First-principles data

Crystal & Case & Theory & Remark & Atomic spin population (Voronoi partitioning) [electrons] \\
\hline
monoclinic HfO2 & La substitutional on Hf paired with a Si substitutional on Hf, charge 0, spin 1/2, about C1 symmetry, nucleus: Hf with 7 O at 2.01 to 2.27 Å, 2.14 Å from the atom with the most spin & r²SCAN on HSE06 geometries & a lower, rearranged state exists & -0.013 \\